## vacant O site near the junction of HfSiO4 with the (001) surface of Si, 2.7 Å into the amorphous HfSiO4 from interface 1, the upper (001) face of Si against HfSiO4, total charge 0, reaction: the O vacancy + H2 → 2 H on its cations
DFT-r2SCAN results
remark: one path at one site in one model; the end differs between HSE06 and r2SCAN; not checked against measurements
relative energy of the final state (zero: separated neutral site and H2 gas molecule): -0.36 eV

## interface-adjacent O vacancy for o-HfO2(100) on a-SiO2, 3.0 Å into the orthorhombic HfO2 from interface 1, total charge 0, reaction: among the atoms of the O vacancy + H2, a step that breaks Hf-H and forms Hf-H and Hf-H
HISS results
remark: one path at one site in one model; not checked against measurements
relative energy of the final state (zero: separated neutral site and H2 gas molecule): -1.14 eV